Computed values

YAu4In [#216] | PET-OMat-S (machine-learned potential) | lowest q = 0 optical phonon frequency ν_opt (minus sign if imaginary): -37.69 cm-1